Calculated properties

CaMgPd2H6 (space group Fm-3m) by PBEsol → formation energy -0.4 eV/atom